DFT results

formula	functional	interface energy [J/m²]
ScCo/α-Ga2O3(0001) Schottky contact	r2SCAN	-2.13
RhSi on InGaP2(001)	r2SCAN	1.17
copper diselenide/InGaP2(001) Schottky contact	r2SCAN	-0.38
pentaniobium trisilicide/silicon(111) Schottky contact, with As segregation	r2SCAN	1.22
Cr3Ge/3C-SiC(110) Schottky contact	r2SCAN	2.88
cobalt monosilicide/silicon(111) Schottky contact, with Ge segregation	r2SCAN	1.51
rhodium dioxide/β-Ga2O3(010) Schottky contact	r2SCAN	1.30
rhenium trioxide/gallium phosphide (001) Schottky contact	r2SCAN	-0.79
titanium aluminum carbide 312/silicon(001) Schottky contact	r2SCAN	-0.56
Zr3Cu4Si2 on β-Ga2O3(001)	r2SCAN	-1.93
Zr2Cu/diamond(110) Schottky contact	r2SCAN	2.68
silver/zinc oxide (0001) Schottky contact	r2SCAN	1.08
Hf5Sn3/gallium nitride (0001) Schottky contact	r2SCAN	-0.03
VZn3/F-terminated diamond(001) Schottky contact	r2SCAN	-2.67
PtSi on ZnO(000-1)	r2SCAN	-0.39
TaIr/6H-SiC(000-1) Schottky contact	r2SCAN	1.24